Computed values

one chromium atom on free-standing monolayer 1H-WS$_{2}$ with oxygen in place of one sulfur of the upper face
functional: rev-vdW-DF2 on r2SCAN+rVV10 geometries
remark: the same calculation in r2SCAN+rVV10 missed its lab check
binding energy at the global-minimum site with respect to the free atom, positive if bound: 1.13 eV
energy of the lowest-energy site referenced to the adatom on the pristine sheet: -0.06 eV

gaseous Cu2(C8H18Si2)2(C2O4) (C8H18Si2 has SMILES C[Si](C)(C)C#C[Si](C)(C)C, C2O4 has SMILES O=C([O-])C(=O)[O-]), from the crystal with space group C2/c, 2 formula units per primitive cell
functional: rev-vdW-DF2
total dipole moment: 0.00 D
average length of the Cu–O bonds: 1.986 Å
average length of the Cu–C bonds: 1.950 Å

boron phosphide (BP) (F$\bar{4}$3m), Se on P's site at the coherent twin boundary on (111), rotation-type twin, total supercell charge +1
functional: r2SCAN (VASP)
net atomic charge of Se from Bader analysis, site nearest the fault plane: -0.8 e
d$_{min}$(Se–B) at the site closest to the fault plane: 2.077 Å
Se off-site displacement (site nearest the fault plane): 0.00 Å
Bader charge of Se far from the fault: -0.8 e
shortest nearest-neighbour distance d(Se–B) at a site remote from the fault: 2.074 Å
Se off-site displacement (far from the fault plane): 0.00 Å

carbon-doped oxide (SiCOH) with one CH3 for every three Si (amorphous Si$_{30}$C$_{10}$O$_{55}$H$_{30}$ model), one CH4 molecule
functional: r2SCAN on r2SCAN+rVV10 geometries
remark: not checked against measurements; the glass is a bond-switching model; in some cells a lower path may be missing
permeation energy barrier ΔE$_{perm}$ (top of the easiest pathway through the glass, with the free gas as zero), median value for 5 cells: 0.78 eV
median diffusion barrier over 5 cells (highest point on the lowest-barrier path through the glass, relative to the lowest-energy site): 0.90 eV